Calculated properties

monoclinic Ge3Pb3C2 (Cm, no. 8) by AM05 => density of states within about 0.2 eV of the Fermi level 0.309 states/eV per atom
Hf4O (Pm-3m) by sX-LDA => density of states within about 0.2 eV of the Fermi level 0.624 states/eV per atom
Mn2C (Pnnm) by r²SCAN+rVV10 => density of states within about 0.2 eV of the Fermi level 0.444 states/eV per atom, spin polarisation near the Fermi level -13.93 %, largest spin moment on one atom 2.638 μB
Li2B (R-3m), on the lattice of Mg2B by OFR2 (remark: doubtful: the cell isn't fully relaxed) => density of states within about 0.2 eV of the Fermi level 0.267 states/eV per atom
HfPt2Ga (P63/mmc), on the lattice of TiPt2Ga by HSEsol => density of states within about 0.2 eV of the Fermi level 0.305 states/eV per atom
cubic MoNb (Fd-3m, no. 227) by TM (remark: doubtful) => density of states within about 0.2 eV of the Fermi level 0.697 states/eV per atom, mean Fermi velocity 6.874 10⁵ m/s
ZrNiAl (P63/mmc) by r²SCAN+rVV10 => density of states within about 0.2 eV of the Fermi level 0.493 states/eV per atom
cubic YScPd2 (Fm-3m, no. 225), at the lattice parameters of YScCu2 by DFT-LDA => density of states within about 0.2 eV of the Fermi level 0.654 states/eV per atom, mean Fermi velocity 6.066 10⁵ m/s
B2 CoGa by DFT-LDA (remark: doubtful: the average over energy may be far from the value at the Fermi level itself, and can even change the other way) => density of states within about 0.2 eV of the Fermi level 0.677 states/eV per atom, mean Fermi velocity 2.748 10⁵ m/s
cubic gold (Fm-3m, no. 225) by GGA-PBEsol => density of states within about 0.2 eV of the Fermi level 0.285 states/eV per atom, mean Fermi velocity 13.34 10⁵ m/s, Drude plasma energy (mean over directions) 8.926 eV, resistivity times mean free path, ρλ (mean over directions) 8.362 10⁻¹⁶ Ω m² [experiment: plasma energy = 8.6 eV (Drude model)]
hexagonal TiRu5 (P-62m, no. 189) by HSE => density of states within about 0.2 eV of the Fermi level 0.915 states/eV per atom
In4AlN4Sb (R3m) by r²SCAN => density of states within about 0.2 eV of the Fermi level 0.111 states/eV per atom
orthorhombic molybdenum digermanide (Fddd, no. 70), at the lattice parameters of TiGe2 by r²SCAN => density of states within about 0.2 eV of the Fermi level 0.191 states/eV per atom
trigonal SrMgCu2Si2 (P-3m1, no. 164), at the lattice parameters of SrMgPt2Si2 by HSE => density of states within about 0.2 eV of the Fermi level 0.352 states/eV per atom
L12 yttrium trialuminide (Pm-3m, no. 221) by GGA-PBEsol => density of states within about 0.2 eV of the Fermi level 0.305 states/eV per atom, mean Fermi velocity 8.102 10⁵ m/s, Drude plasma energy (mean over directions) 5.807 eV, resistivity times mean free path, ρλ (mean over directions) 14.08 10⁻¹⁶ Ω m², energy relative to the P63/mmc structure 2.23 meV/atom
L12 FePd3 (Pm-3m) by r²SCAN => density of states within about 0.2 eV of the Fermi level 0.545 states/eV per atom, spin polarisation near the Fermi level -49.16 %, largest spin moment on one atom 3.579 μB [experiment: ordered moment = 2.86 μB (Cu3Au type, for Fe)]